Calculated properties

Crystal; Symmetry; Case; Theory; Result; lab value
SnMoO4; I41md; -; HSE06, on the structure from HSEsol; optical dielectric constant ε∞ calculated with HSE06 6.51; -
AgCdAlTe3; I-42d, tetragonal; temperature: 600, bands: hse06, carriers: electrons, doping: 19; r2SCAN's bands fitted to HSE06's (with spin-orbit coupling); HSE06+SOC band gap of the bands used 1.57 eV; -
Sc2OsZn; Fm-3m, cubic; -; r2SCAN+rVV10; formation energy -0.46 eV/atom; -
K2SnO3; Pnma, orthorhombic; -; r2SCAN meta-GGA; "mass density 3.88 g/cm^3; energy above the convex hull of competing phases -22 meV per atom; cohesive energy of the solid 4.03 eV/atom"; density 3.83 g/cm³ (X-ray density, X-ray diffraction)
LiBS3; P21/c; -; r2SCAN+rVV10; "mass density 2.10 g/cm^3; energy above the convex hull of competing phases 67 meV per atom; cohesive energy of the solid 4.13 eV/atom"; -
V8InC4; C2/m, monoclinic; -; r2SCAN meta-GGA; electrical resistivity at 300 K 95.8 uOhm cm; -
CrAsSe3; C2/m, monoclinic; -; r2SCAN+rVV10; incompressibility 32 GPa; -
AlTi2O5; Cmcm, orthorhombic; -; r2SCANh; calculated Eg 0.95 eV; -